Computed values

* Rh4Cu2In2BC (space group I4/mmm): PBEsol density of states within about 0.2 eV of the Fermi level 0.333 states/eV per atom
* Ti5In (space group Cmmm): r2SCAN+SOC density of states within about 0.2 eV of the Fermi level 1.229 states/eV per atom
* MnCo3Pd2Ni2 (space group P-4m2): MS-B86bl density of states within about 0.2 eV of the Fermi level 0.558 states/eV per atom, spin polarisation near the Fermi level -45.31 %, largest spin moment on one atom 3.658 μB
* HfMnAu6 (space group C2/m), uniaxial [010] strain of +3.6%, laterally clamped: PBEsol density of states within about 0.2 eV of the Fermi level 0.418 states/eV per atom, spin polarisation near the Fermi level -12.15 %, largest spin moment on one atom 4.173 μB, energy relative to the unstrained cell 12.64 meV/atom, uniaxial stress, positive in tension 6.331 GPa
* SnNS3 (space group R-3), uniaxial strain ε = -1.2% along [11-20]: rev-vdW-DF2 density of states within about 0.2 eV of the Fermi level 0.247 states/eV per atom, energy relative to the unstrained cell 0.148 meV/atom, uniaxial stress, positive in tension -0.195 GPa
* Sc4Co2NiZn (space group R-3m): optB88-vdW+SOC density of states within about 0.2 eV of the Fermi level 0.722 states/eV per atom
* Cr2FeGaN (space group P4/mmm), +2.4% biaxial strain in the (001) plane, other dimensions held: PBEsol density of states within about 0.2 eV of the Fermi level 0.863 states/eV per atom, spin polarisation near the Fermi level -7.30 %, largest spin moment on one atom 1.493 μB, magnetocrystalline anisotropy (positive for an easy axis) -0.010 meV/atom, magnetocrystalline anisotropy per volume (positive for an easy axis) -0.148 MJ/m³, orbital moment of the most magnetic element 0.066 μB
* SnMoSe4 (space group P2/m): r2SCAN+rVV10 density of states within about 0.2 eV of the Fermi level 0.515 states/eV per atom
* Ni3In (space group P63/mmc), spins alternating (0001) planes: r2SCAN density of states within about 0.2 eV of the Fermi level 0.834 states/eV per atom, spin polarisation near the Fermi level -60.77 %, largest spin moment on one atom 0.338 μB
* Ta3B2 (space group P4/mbm), -4.5% biaxial strain in the (110) plane: LDA (VWN)+SOC density of states within about 0.2 eV of the Fermi level 0.282 states/eV per atom
* Sn4GeSi3 (space group Cm), +0.8% equibiaxial strain in (001): PBEsol density of states within about 0.2 eV of the Fermi level 0.064 states/eV per atom, energy relative to the unstrained cell 1.005 meV/atom, mean in-plane stress, positive in tension 0.816 GPa
* LaYP2 (space group R-3m): rMS-RPBEl density of states within about 0.2 eV of the Fermi level 0.069 states/eV per atom
* MgPt4Ag (space group F-43m): r2SCAN (remark: doubtful) density of states within about 0.2 eV of the Fermi level 0.457 states/eV per atom
* Nb6AlPb (space group Pm-3): mBEEF density of states within about 0.2 eV of the Fermi level 1.336 states/eV per atom
* Cd3SSeTe (space group Imm2): BLYP density of states within about 0.2 eV of the Fermi level 0.185 states/eV per atom
* Hf3NiRh2 (space group P4/mmm): r2SCAN density of states within about 0.2 eV of the Fermi level 0.872 states/eV per atom